Calculated properties

Crystal, Symmetry, Method, Remark, Result
orthorhombic CsAg2I3, Pnma, r2SCAN+rVV10, -, E_form -0.79 eV/atom
tetragonal Ni3Zn2Al, P4/mmm, r2SCAN, "metallic, and in good metals electrons carry most of the heat", "B/G 3.43; speed of longitudinal sound waves 5.47 km/s; shear sound velocity 2.51 km/s; average elastic wave velocity vm 2.82 km/s; TD 371 K; κph,min 1.1 W m⁻¹ K⁻¹"